DFT results

crystal; space group; system; functional; remark; EA [eV]; observed
Pb4S5Sn (010) surface; Immm, #71; 8.7 Å slab; LDA; -; 3.81; -
O2Ti(B); -; (100) surface, 17.6 Å slab; vdW-DF-cx; -; 4.71; TiO2 (phase not stated): electron affinity 4 eV
Janus SSeSn; -; two-dimensional crystal, N = 3 layers; PBE+D3(BJ); doubtful; 5.71; -
GeSi2N4; P21/m; (010) surface, 7.5 Å film; PBE; -; 4.85; -
AlB3N2P2 (010) surface; Cm, #8; 6.1 Å slab; PBEsol; -; 4.00; -
C2CoN2S2; C2/m, #12; two-dimensional crystal, N = 2 layers; r²SCAN+rVV10; -; 4.99; -
Ga6S3Se2Te; -; two-dimensional crystal; PBEsol; doubtful; 3.98; -
GeS; -; two-dimensional crystal; r2SCAN; -; 3.04; -
karrooite (MgO5Ti2); Cmcm, #63; (001) surface, 10.1 Å slab; vdW-DF2; -; 4.13; -
beta-Ga2O3 (110) surface; C2/m, #12; 6.0 Å slab; PBE+D3(BJ); -; 4.90; Ga2O3 (C2/m): electron affinity 4 eV
MoSeTe; Pm; sheet, 1 layer; HSE06; -; 3.51; -
In4AlP3As2; R3m; (11-20) surface, 8.2 Å film; PW91; -; 3.96; -
In2S3 (11-20) surface; R-3, #148; 6.5 Å slab; r2SCAN; -; 4.39; -
In3NPAs; Imm2; (100) surface, 4.0 Å film; PBE; -; 4.15; -
Al2CTe (11-20) surface; R3m, #160; 5.4 Å slab; HSEsol; -; 4.03; -
As2GaIn2Sb (010) surface; Imm2, #44; 12.9 Å slab; PBEsol; -; 4.05; -
BaSrO4; Pmn21; (100) surface, 10.1 Å film; HSE06@PBE; -; 0.76; -
CuPt-ordered AsGa2P (11-20) surface; -; 4.0 Å slab; HSE06@PBE; -; 4.06; -
orthorhombic GeN2Zn (100) surface; Pna21, #33; 13.6 Å slab; HSE06@PBE; -; 4.03; -
PtS2Se2Sn; Pm, #6; two-dimensional crystal, N = 3 layers; vdW-DF-cx; doubtful; 5.48; -
Hf2MgO5 (001) surface; Cmcm, #63; 5.2 Å slab; PBEsol; -; 2.20; -
GeMgN2 (11-20) surface; R-3m, #166; 7.4 Å slab; PBEsol; -; 3.99; -
zinc-blende AlP (110) surface; -; 11.6 Å slab; HSE06; -; 4.33; -
α-quartz O2Si (0001) surface; P3221, #154; 5.4 Å slab; PBE; -; 4.77; O2Si (phase not stated): electron affinity 0.9 eV